Simulation summary

detailed balance with unit sticking on RPBE//rev-vdW-DF2 predicts that MoI4(ads) on hex. MoSi2(10-11) (Si-term.) (remark: the same calculation in rev-vdW-DF2 missed its lab check on binding energies; the surface itself rearranges) has a log10 of the desorption rate constant in s⁻¹ (200 °C) of 3.7, a log10 of the desorption rate constant in s⁻¹ (300 °C) of 6.3 and a log10 of the desorption rate constant in s⁻¹ (400 °C) of 8.2. detailed balance with unit sticking on rev-vdW-DF2 predicts that atomic F adsorbed on Al-terminated θ-CuAl2(001) (remark: this method missed its lab check on binding energies) has a log10 of the desorption rate constant in s⁻¹ (200 °C) of -45.2, a log10 of the desorption rate constant in s⁻¹ (300 °C) of -34.9 and a log10 of the desorption rate constant in s⁻¹ (400 °C) of -27.6. detailed balance with unit sticking on rev-vdW-DF2 gives PF3 adsorbed on Ru/Si-terminated CsCl-type RuSi(110) (remark: this method missed its lab check on binding energies) a log10 of the desorption rate constant in s⁻¹ (200 °C) of 1.0, a log10 of the desorption rate constant in s⁻¹ (300 °C) of 3.7 and a log10 of the desorption rate constant in s⁻¹ (400 °C) of 5.5. detailed balance with unit sticking on optB88-vdW//rev-vdW-DF2 gives SiHF3* on Si-terminated C54-TiSi2(111) (remark: the same calculation in rev-vdW-DF2 missed its lab check on binding energies; a pose with a barely broken bond is lower; some starts fell apart, so it may be short-lived) a log10 of the desorption rate constant in s⁻¹ (200 °C) of 12.9, a log10 of the desorption rate constant in s⁻¹ (300 °C) of 13.2 and a log10 of the desorption rate constant in s⁻¹ (400 °C) of 13.3. detailed balance with unit sticking on optB88-vdW//rev-vdW-DF2 gives N2H4 adsorbed on Mo(111) (remark: the same calculation in rev-vdW-DF2 missed its lab check on binding energies) a log10 of the desorption rate constant in s⁻¹ (200 °C) of 2.0, a log10 of the desorption rate constant in s⁻¹ (300 °C) of 4.6 and a log10 of the desorption rate constant in s⁻¹ (400 °C) of 6.3. detailed balance with unit sticking on RPBE//rev-vdW-DF2 predicts that AlHI2(ads) on Al3Ta(110) with Al termination (remark: the same calculation in rev-vdW-DF2 missed its lab check on binding energies) has a log10 of the desorption rate constant in s⁻¹ (200 °C) of 0.2, a log10 of the desorption rate constant in s⁻¹ (300 °C) of 3.2 and a log10 of the desorption rate constant in s⁻¹ (400 °C) of 5.2. detailed balance with unit sticking on r2SCAN+rVV10//rev-vdW-DF2 gives SiCl2/CoSi2(110) with mixed Co/Si termination (remark: the same calculation in rev-vdW-DF2 missed its lab check on binding energies) a log10 of the desorption rate constant in s⁻¹ (200 °C) of -10.1, a log10 of the desorption rate constant in s⁻¹ (300 °C) of -5.4 and a log10 of the desorption rate constant in s⁻¹ (400 °C) of -2.2. detailed balance with unit sticking on optB88-vdW//rev-vdW-DF2 predicts that Rh(EtCp)(cod) adsorbed on Rh(111) (cod: 1,5-cyclooctadiene) (remark: the same calculation in rev-vdW-DF2 missed its lab check on binding energies) has a log10 of the desorption rate constant in s⁻¹ (200 °C) of 0.5, a log10 of the desorption rate constant in s⁻¹ (300 °C) of 3.5 and a log10 of the desorption rate constant in s⁻¹ (400 °C) of 5.5. detailed balance with unit sticking on RPBE//rev-vdW-DF2 gives adsorbed CH3CHCH2 on the Ni-terminated (100) surface of δ-Ni2Si (axis convention b < a < c) (remark: the same calculation in rev-vdW-DF2 missed its lab check on binding energies) a log10 of the desorption rate constant in s⁻¹ (200 °C) of 11.1, a log10 of the desorption rate constant in s⁻¹ (300 °C) of 12.1 and a log10 of the desorption rate constant in s⁻¹ (400 °C) of 12.7. detailed balance with unit sticking on r2SCAN+rVV10//rev-vdW-DF2 gives adsorbed (CH3)3CNH2 on Cu(111) (remark: the same calculation in rev-vdW-DF2 missed its lab check on binding energies) a log10 of the desorption rate constant in s⁻¹ (200 °C) of 5.8, a log10 of the desorption rate constant in s⁻¹ (300 °C) of 7.7 and a log10 of the desorption rate constant in s⁻¹ (400 °C) of 9.0. detailed balance with unit sticking on rev-vdW-DF2 gives SiH2F2 adsorbed on Si-terminated ZrSi2(021) (axes c < a < b) (remark: this method missed its lab check on binding energies) a log10 of the desorption rate constant in s⁻¹ (200 °C) of 12.8, a log10 of the desorption rate constant in s⁻¹ (300 °C) of 13.2 and a log10 of the desorption rate constant in s⁻¹ (400 °C) of 13.5. detailed balance with unit sticking on r2SCAN+rVV10//rev-vdW-DF2 gives CH2NH(ads) on Al3Ti(110) with Al termination (remark: the same calculation in rev-vdW-DF2 missed its lab check on binding energies) a log10 of the desorption rate constant in s⁻¹ (200 °C) of 0.7, a log10 of the desorption rate constant in s⁻¹ (300 °C) of 3.6 and a log10 of the desorption rate constant in s⁻¹ (400 °C) of 5.7.